Calculated properties

Task: estimate the PBE result for a two-dimensional crystal of WSe2.
Answer: E_vac − EF 4.94 eV